First-principles data

HSE06 on r2SCAN geometries run on amorphous In-Ga-Zn oxide (In:Ga:Zn = 5:1:3), In atom (bonded to 6 O; 3.63 Å from the defect) at an O vacancy holding one H (charge +1; as H on metal; the missing O was bonded to 3 In and 1 Zn; nearest metals Zn at 1.9 Å, In at 2.1 Å, In at 2.2 Å, In at 2.8 Å and Zn at 3.0 Å) (remark: such values missed their lab check, which had only other elements; a learned potential made the glass) finished: indium-115 quadrupolar coupling C_Q = -222 MHz
HSE06 on r2SCAN geometries run on P63mc 4H-SiC with 2.78% Cd occupancy of the Si sublattice (1.3×10²¹ cm⁻³), periodic array of neutral dopants, site beside 4 C (hexagonal), at the undoped r2SCAN lattice, site symmetry 3m, no spin-orbit coupling (remark: not checked against measurements; another form is close in energy, and other methods may prefer it) finished: magnetic moment per dopant atom = 2 μB, magnetic moment of the cadmium atom = 0.20 μB, magnetic moment on the atoms neighboring Cd = 0.74 μB